Crystal	Space group	Case	Method	Remark	Result
amorphous MoO3 with 4.1 OH per nm² (a model of molybdenum's native oxide)	-	reaction O-H* + Hf(NMe2)4 → O-Hf(NMe2)3* + HNMe2 (Hf(NMe2)4 = tetrakis(dimethylamido)hafnium) at a full inhibitor layer of (dimethylamino)trimethylsilane (bound by SiMe3(NMe2) + H* → SiC3H9* + C2H7N; 2.7 per nm²), less one molecule per cell,, 1.46 nm² cell, gas at 10 Pa	transition-state theory on optB88-vdW//r²SCAN+rVV10	not checked against measurements; from a constrained structure, not a true saddle; its electronic state is in doubt; one patch of a glass that a learned potential made; the true top may be higher; with estimated vibrations	Arrhenius activation energy of the surface reaction starting from the adsorbed state at 250 °C 0.75 eV; base-10 logarithm of the unimolecular rate constant from the adsorbed state in s⁻¹ at 250 °C 5.4; log10 of the backward rate constant (s⁻¹) at 250 °C 4.1; log10 of the reaction probability at 250 °C -0.1
gas-phase dissociative ionization e⁻ + MoCl2(NCMe) → MoCl2⁺ + MeCN + 2 e⁻	-	NCMe: acetonitrile	PBE0-D3(BJ)//ωB97X-D3(BJ)	not checked against measurements	thermochemical threshold at 0 K 10.43 eV
N_O in a-InGaZnO4	-	-	DD-PBE0	a learned potential made the glass; not checked against measurements, and a related check on crystals missed	RMS deviation of the O vacancy filling reaction energy from its site average (source ½N2, q = 0 unfilled and -1 filled, electron chemical potential at the CBM) 0.43 eV; RMS deviation of the O vacancy filling reaction energy from its site average (source ½N2, q = +2 unfilled and -1 filled, electron chemical potential at the CBM) 0.66 eV
zinc- and vanadium-codoped wurtzite AlN, with 8.33% and 4.17% of cation sites occupied, respectively	-	cell and ions relaxed to zero stress, single Al42Zn4V2N48 SQS cell	r²SCAN+rVV10	-	piezoelectrically stiffened longitudinal sound velocity along the c axis 10.35 km/s
N(CH3)2-precovered Mo(110) (4.5 N(CH3)2 per nm²) with adsorbed H2	-	in-plane cell area 1.12 nm²	optB88-vdW//rev-vdW-DF2	the same calculation in rev-vdW-DF2 missed its lab check on clean surfaces; it may split as it lands	adsorbate binding energy (negative = attractive) -0.08 eV
α-quartz SiO2	P3221	Al on Si's site next to B on Si's site, charge -1, spin 1/2, about C1 symmetry, nucleus: O with 1 Si at 1.57 Å and 1 Al at 1.70 Å, 2.84 Å from the atom with the most spin	r²SCAN on HSE06 geometries	HSE06, which gave the structure, may spread the hole too far	¹⁷O nuclear quadrupole coupling e²Qq/h -3.34 MHz; integrated spin magnetization in the atom's Voronoi volume 0.038 electrons
elementary step AlH2Br* + * → AlHBr* + H* on W(110)	-	-	rev-vdW-DF2	this method missed its lab check	reaction barrier measured from the adsorbed reactant 0.02 eV; transition-state energy relative to the gas-phase reactant -3.39 eV
wurtzite GaN	P63mc	interstitial Mo, net spin 0 μB at charge +4 and 1 μB at charge +3, in a metastable form at charge +3	r2SCAN	a lower electronic state was found; such barriers missed their lab check, and real ones can be far lower	Marcus activation energy for electron capture by the defect in charge state +4 0.26 eV; classical barrier for hole capture at charge state +3 (configuration-coordinate diagram) 0.05 eV; Marcus barrier height for hole trapping at the defect with charge +3 0.04 eV
gas-phase reaction Al(CH3CH(CH2)CH3)2(acac) → Al(CH3CH(CH2)CH3)(acac) + CH3CH(CH2)CH3	-	acac: acetylacetonate	a collision-limit estimate on PBE0-D3(BJ) with Lindemann falloff	not checked against measurements	decadic logarithm of the maximum rate coefficient in s⁻¹ at 300 °C in 100 Pa of N2 -6.1
conversion of adsorbed MoO2(NH3)Br2 to adsorbed MoO2(HBr)(NH2)Br on Mo/N-terminated β-Mo2N(001)	-	-	rev-vdW-DF2	this method puts whole depositions too far uphill	reaction energy E_rxn, non-interacting separate adsorbates 1.36 eV
CF2 adsorbed on the hydroxylated (010) surface of β-Ga2O3 bearing 5.8 terminal OH/nm² and 5.8 bridging OH/nm²	-	molecularly adsorbed at 0.73 per nm²	ωB97M-V//r²SCAN+rVV10	not checked against measurements; at best metastable, as a reacted form is lower in r2SCAN+rVV10; a bond of the surface opens	electronic adsorption energy ΔE_ads, exothermic negative -1.56 eV
adsorbed Pt monomer on the clean (0001) surface of beta-Si3N4	-	-	PBEsol	the same calculation in r2SCAN+rVV10 missed its lab check on metal adatoms; the surface is metastable, as it has a lower form	adatom adsorption energy, E_ads = E(slab+atom) − E(slab) − E(atom) -6.091 eV
slab model of the orthorhombic Pca21 ZrO2 (111) surface (free-standing, 8 cation layers)	-	polar c axis, coverage of 4 H2O per 46 Å² on each face	one-shot HSE06 on r²SCAN+rVV10 orbitals and geometries	this method missed its lab check; some molecules are loosely bound and turn easily; sensitive to the arrangement of H; the k-mesh can miss a band edge	ionisation energy I from bulk E_v at the surface with positive bound charge 5.37 eV; ionization energy from the bulk VBM at the negative polar surface 9.59 eV
clean ruthenium (0001) surface	-	reaction [C4H9N]H* + Ru(EtCp)2 → [C4H9N]Ru(EtCp)* + EtCpH (Ru(EtCp)2 = bis(ethylcyclopentadienyl)ruthenium) at a full inhibitor layer of butylamine (bound by BuNH2 → C4H10N* + ½ H2; 2.5 per nm²), A = 1.57 nm² per cell	rev-vdW-DF2//r²SCAN+rVV10	not checked against measurements; an unconfirmed saddle	apparent barrier (transition state vs. separated reactants) 2.08 eV; activation energy from the adsorbed state 2.84 eV
cubic GaP	-	Li_{Ga} center, ground-state configuration in each charge state	DD-r²SCAN	not checked against measurements	relaxation volume for q = -2, E_F at the VBM 0.4 Å3; defect relaxation volume in charge state -2 at E_F = E_CBM 6.1 Å3; linear strain dependence of the formation energy under in-plane biaxial tension on (001), defect charge -2, Fermi level pinned at the valence band edge -3 meV/%; first derivative of the defect formation energy with respect to tensile strain, [110] uniaxial stress, q = -2, Fermi level pinned at the top of the valence band -1 meV/%
B–C bond cleavage (BC* → B* + C*) on the (211) face of Rh	-	-	harmonic transition-state theory on rev-vdW-DF2	this method missed its lab check on barriers	log10 k_f(200 °C) in s⁻¹ 7.6; log10 k_f(300 °C) in s⁻¹ 8.6; log10 k_f(400 °C) in s⁻¹ 9.2; 300 °C reverse rate constant per site at unit coverages, log10(k/s⁻¹) 1.7
an O vacancy near the interface of monoclinic HfO2(001) on amorphous SiO2	-	5.9 Å into the monoclinic HfO2 from interface 2, at a site bonded to 3 Hf	HSE06	one site in one model; this method missed its lab check	effective correlation energy U for defect charge q = +1 0.40 eV; effective correlation energy U for defect charge q = 0 1.22 eV; effective correlation energy U for defect charge q = -1 0.16 eV
surface-hydroxylated m-HfO2(-111) (2.3 OH_t and 2.3 OH_br per nm²)	-	C atom (bonded to 3 H and C; one of 3 alike) of intact adsorbed (2,4-dimethylpentadienyl)(ethylcyclopentadienyl)ruthenium, 0.76 nm⁻² coverage	r²SCAN ΔSCF on r²SCAN+rVV10 geometries	not checked against measurements	core-level C 1s binding-energy shift (relative to C bonded to 3 H and C in gaseous Ru(EtCp)(dmpd), 1.51 Å from its heavy neighbour) -0.27 eV; initial-state part of the C 1s shift (relative to C bonded to 3 H and C in gaseous Ru(EtCp)(dmpd), 1.51 Å from its heavy neighbour) 0.64 eV; final-state (screening) part of the C 1s shift (relative to C bonded to 3 H and C in gaseous Ru(EtCp)(dmpd), 1.51 Å from its heavy neighbour) -0.91 eV
tetragonal CuAl2	I4/mcm	Ti_{Cu} center	LAK + defect scattering theory	not checked against measurements	direction-averaged residual resistivity per atomic percent in the dilute limit 14.5 μΩ cm per at.%
free pair of neutral bromine and osmium atoms	-	spin-polarized (unrestricted), lowest state found	scalar-relativistic CCSD(T)	unlike r2SCAN's	twice the total spin projection (2S_z) at 1.5 Å 1
single Ru atom adsorbed on a pseudomorphic Nb bilayer on Ta(110)	-	-	transition-state theory on RPBE with r²SCAN+rVV10's prefactor	not checked against measurements; the added element's arrangement is assumed	site-to-site jump frequency per path along the easiest direction at 25 °C 29000 s⁻¹; site-to-site jump frequency per path along the easiest direction at 100 °C 1e+06 s⁻¹; site-to-site jump frequency per path along the easiest direction at 250 °C 5.6e+07 s⁻¹; site-to-site jump frequency per path along the easiest direction at 400 °C 5.3e+08 s⁻¹
wurtzite ZnO with Mg on 16.7% of the cation sites	-	stress-free, one quasi-random Zn40Mg8O48 cell	PBEsol	the same calculation in r2SCAN+rVV10 missed its lab check	ordinary component of the high-frequency dielectric tensor, E ⊥ c 4.55; electronic dielectric constant along [0001] 4.65
NH adsorbed on the clean Cu(111) surface	-	molecularly adsorbed at 1.14 per nm²	r²SCAN+rVV10	-	E_def,surf 0.15 eV; adsorbate contribution to the deformation energy 0.02 eV; adsorbate-slab interaction energy, excluding deformation energies -4.01 eV; E_c^nl contribution to E_ads -0.13 eV; change in vibrational zero-point energy (ZPE) due to adsorption 0.18 eV; ω_max of the adsorbate (harmonic) 3507 cm⁻¹
wurtzite GaN containing 8.33 at.% scandium relative to total cations	-	(0001) film, ε_xx = ε_yy = +1%, single SQS cell (Ga44Sc4N48), single ferroelectric domain	r²SCAN+rVV10	this method missed its lab check	out-of-plane d33,f of a substrate-clamped film 3.51 pm/V